Simulation summary

PBE+D3(BJ) run on Sb2Se3 (antimony selenide) (Pnma, #62), biaxially strained by +2.25% in the (100) plane, cell otherwise fixed finished: nearest-neighbor distance averaged over all atoms = 2.684 Å, shortest Sb nearest-neighbour distance = 2.630 Å, distance from Sb to its farthest first-shell neighbor = 3.199 Å